Simulation summary

Within r²SCAN+rVV10, KBiO2 (Fdd2) is found to have a calculated density of 6.40 g/cm3, an energy relative to competing phases of 41 meV/atom and a cohesion energy of 3.79 eV per atom. Within r2SCAN, Gd2Lu3Pb3 (P63/mcm) is found to have a calculated density of 10.65 g/cm3, an energy relative to competing phases of 21 meV/atom, a cohesion energy of 4.30 eV per atom and an electronic density of states at the Fermi level N(E_F) of 0.42 per eV per atom.